First-principles data

Calculations on ion-pair production in the gas phase (e + CF3OCF=CF2 → CF3OCCF2⁺ + F⁻ + e) (parent molecule: perfluoro(methyl vinyl ether)) with ωB97M-V//ωB97X-D3(BJ) (remark: not checked against measurements) yield a 0 K thermochemical threshold energy of 10.80 eV.
With rev-vdW-DF2, we obtain for Mo dopant at the coincidence-site-lattice interface between Ru(0001) and two stacked graphene sheets (one solute atom per 0.82 nm², matched at 13:16 surface cells, rotated by 13.9°, graphene strained by -1% and -1%) (remark: not checked against measurements; an idealized interface, with no sites tried inside the graphene) an energy change on moving the solute from a substitutional site in bulk Ru to the most stable segregation site of -0.34 eV.
With HISS, we obtain for the O-centered Al₂O dangling bond near the monolayer MoS2–amorphous Al2O3 interface after H addition (1.7 Å from interface 1 on the amorphous Al2O3 side) (remark: one site in one model; shallow levels aren't counted; a lower structure may be missing) a lowest-energy charge state throughout the monolayer MoS2 gap of 0.00 e.
With DD-RSH-CAM, we obtain for Y on Ge's site in alpha-GeTe [R3m] (remark: a further charge may be stable; this method missed its lab check) a most positive thermodynamically stable charge state of 1 e and a lowest stable charge state of 0.00 e.
With PBEsol + spin-orbit coupling + Boltzmann transport, we obtain for I4/mmm Pt2Si(112) with 14.6 O atoms per nm², deposited at random and annealed (mean of 2 realizations, slab cross-section 137 Å²) (remark: the same calculation in r2SCAN missed its lab check on pure metals) a degree of diffuse electron scattering, 1 - p (0 when purely specular) of 0.868, a (ρ_film − ρ0)·t/2 for a thick film with two identical surfaces, averaged over current directions of 27.02 μΩ cm nm, a (ρ_film − ρ0)·t/2 for a thick film with two identical surfaces, j ∥ [11-1] of 25.68 μΩ cm nm and a (ρ_film − ρ0)·t/2 for a thick film with two identical surfaces, j ∥ [1-10] of 28.40 μΩ cm nm.
Calculations on the reaction SiMe3(NHSiMe3) → hmds* + H* (by N-H scission, opening one of the surface's Si-O bonds; SiMe3(NHSiMe3) = hexamethyldisilazane) on amorphous SiO2 with 4.1 OH per nm² (1.45 nm² cell) with r2SCAN+rVV10 (remark: this method missed its lab check on barriers; one patch of a glass that a learned potential made; the slab has a lower form) yield an energy of the transition state with respect to the separated reactants of 0.12 eV.
With rev-vdW-DF2, we obtain for atomic C overlayer on the Co-Si co-terminated (100) face of CoSi (slab cell with a surface area of 1.17 nm²) (remark: the surface itself rearranges) a work function of the adsorbate-covered surface at 6.8 per nm² of 4.91 eV, a mean atoms-in-molecules (Bader) net charge per adsorbate at 6.8 per square nanometre of -1.56 e, a work function of the adsorbate-covered surface at 8.5 per nm² of 4.83 eV and a mean atoms-in-molecules (Bader) net charge per adsorbate at 8.5 per square nanometre of -1.61 e.
With r2SCAN+rVV10 with HSE06 band edges, we obtain for a sodium-for-tungsten substitution (Na_W) in 2H-tungsten diselenide an E(-/0) - E_VBM of 0.51 eV, an E_CBM - E(-/0) of 0.99 eV, an E(2-/-) - E_VBM of 0.94 eV and an E_CBM - E(2-/-) of 0.56 eV.
With DD-r2SCAN, we obtain for a sulfur-for-oxygen substitution (S_O) in baddeleyite-type hafnia (on O bonded to 3 Hf at 2.08 Å on average, magnetization 1 μB per cell at charge +1 and 0 μB per cell at charge 0) (remark: it has rearranged away from the named sites; one charge is never the lowest (negative U); the host also self-traps holes; such values missed their lab check) an emission bandwidth at 0 K for hole capture by a center of charge 0 of 0.45 eV.
With RPBE//rev-vdW-DF2, we obtain for the reaction (Cp)* → CHCHCHCHCH* on Rh(111) precovered with 9.9 O per nm² (slab cell with a surface area of 1.01 nm²) (remark: not checked against measurements; the layer rearranges into a higher form than its reference, and a lower one may exist; the search may have missed a lower arrangement of the layer) a reaction energy for separately adsorbed reactants and products of 1.60 eV.
With HSE06 on r2SCAN+rVV10 geometries, we obtain for the (10-10) 180° domain wall in wurtzite BN (IDB* boundary on {10-10}, +4% equibiaxial strain ⊥ c) (remark: not checked against measurements; small changes of the gap are unreliable) a calculated band gap Eg (of a single domain, on the supercell's k-mesh) of 6.88 eV, a calculated band gap Eg (with the walls, on the supercell's k-mesh) of 6.77 eV, an upward shift of the valence band top from its single-domain position of 0.02 eV and an Ec − Ec(single domain) of -0.10 eV.
Calculations on the aqueous conversion of [CeF3(H2O)3] (distorted octahedral, doublet) to [CeF3(H2O)4] (pentagonal bipyramidal, doublet) (balancing H2O in the liquid state) with ωB97M-V/SMD//B3LYP-D4 with no outer waters (remark: not checked against measurements) yield a ΔG⦵ at 25 °C of 4.1 kJ/mol.